amorphous SiO2 surface carrying 4.1 × 10¹⁴ OH/cm², band of the Si-O stretch of OH bonded to Si (one mode per cell) at the reacting site after the step O-H* + SiMe3Cl → O-SiMe2Cl* + CH4, 1.5 nm² cell / r2SCAN+rVV10 (remark: not checked against measurements; one small patch, and a learned potential made the glass; the product may have lower forms; less sure, as it couples to atoms that were held) / infrared intensity (per cell, field normal to the surface) 51 km/mol